Crystal; System; Theory; Remark; Standard deviation over atoms of the initial-state O 1s shift [eV]
HfO2/SiO2/Si(001) stack with Al doping in the dielectric; mean line of the regular O atoms inside the amorphous SiO2 on the channel's lower face in a stack; PBEsol on HSE06 geometries; one small model of the interface; 0.29